Formula  Symmetry  Functional  Result
half-Heusler LuNiBi  -  r²SCAN  density ρ 11.44 g/cm^3; formation energy ΔEcp relative to the most competing phases -71 meV atom⁻¹; cohesive energy (E_coh) 4.42 eV/atom
(111)-oriented AgGeSbS₃ surface  P2₁/c  r²SCAN  ionisation energy 5.30 eV